First-principles data

PBE predicts that In4GaN2As3 (space group R3m) has a density of 5.744 g/cm³, a mean distance to the nearest neighbour of 2.322 Å, a lattice constant a of 3.969 Å, a lattice constant c of 49.71 Å and a mean distance from the N site to its 4 nearest neighbours of 2.289 Å.
PBE predicts that HfNbGe2Si2 (space group C2) has a density of 8.044 g/cm³, a mean distance to the nearest neighbour of 2.641 Å, a lattice constant a of 5.046 Å, a lattice constant b of 8.677 Å, a lattice constant c of 5.119 Å and a β of the conventional cell of 119.4 °.